Computed values

orthorhombic Zr2Hg3In3 [Pmmm]
functional: r2SCAN+rVV10
bulk modulus B: 99 GPa